Calculated properties

Q: What does DFT (r2SCAN) give for Sc12Ni6Ge [Im-3]?
A: The PDOS(EF) of scandium 3d orbitals per eV per atom of Sc is 1.27, the PDOS(EF) of nickel 3d orbitals per eV per atom of Ni is 0.46, the PDOS(EF) of germanium 4s orbitals per eV per atom of Ge is 0.009 and the PDOS(EF) of germanium 4p orbitals per eV per atom of Ge is 0.26.

Task: estimate the DFT (r2SCAN) result for Zr2CSb [No. 166].
Answer: PDOS(EF) of zirconium 4d orbitals per eV per atom of Zr 0.61, PDOS(EF) of carbon 2p orbitals per eV per atom of C 0.097, PDOS(EF) of antimony 5s orbitals per eV per atom of Sb 0.021 and PDOS(EF) of antimony 5p orbitals per eV per atom of Sb 0.62

Q: What does DFT (r2SCAN) give for LaCu5P3 [No. 63]?
A: The PDOS(EF) of lanthanum 5d orbitals per eV per atom of La is 0.20, the PDOS(EF) of lanthanum 4f orbitals per eV per atom of La is 0.11, the PDOS(EF) of copper 3d orbitals per eV per atom of Cu is 0.13 and the PDOS(EF) of phosphorus 3p orbitals per eV per atom of P is 0.36.

Q: What does DFT (r2SCAN) give for Pr5Ga3 [No. 140]?
A: The PDOS(EF) of praseodymium 5d orbitals per eV per atom of Pr is 0.83, the PDOS(EF) of gallium 4s orbitals per eV per atom of Ga is 0.020 and the PDOS(EF) of gallium 4p orbitals per eV per atom of Ga is 0.46.

Task: estimate the DFT (r2SCAN) result for ScAg2Bi [No. 123].
Answer: PDOS(EF) of scandium 3d orbitals per eV per atom of Sc 0.61, PDOS(EF) of silver 4d orbitals per eV per atom of Ag 0.037, PDOS(EF) of bismuth 6s orbitals per eV per atom of Bi 0.009 and PDOS(EF) of bismuth 6p orbitals per eV per atom of Bi 0.12

Task: estimate the DFT (r2SCAN) result for Ba3Mg7Al2 [No. 166].
Answer: PDOS(EF) of barium 5d orbitals per eV per atom of Ba 1.06 and PDOS(EF) of aluminum 3p orbitals per eV per atom of Al 0.92

Q: What does DFT (r2SCAN) give for Ca2Pd3Ge2 [No. 51]?
A: The PDOS(EF) of calcium 3d orbitals per eV per atom of Ca is 0.25, the PDOS(EF) of palladium 4d orbitals per eV per atom of Pd is 0.28, the PDOS(EF) of germanium 4s orbitals per eV per atom of Ge is 0.024 and the PDOS(EF) of germanium 4p orbitals per eV per atom of Ge is 0.58.

Task: estimate the DFT (r2SCAN) result for Nb2VW [No. 123].
Answer: PDOS(EF) of niobium 4d orbitals per eV per atom of Nb 0.64, PDOS(EF) of vanadium 3d orbitals per eV per atom of V 0.99 and PDOS(EF) of tungsten 5d orbitals per eV per atom of W 0.46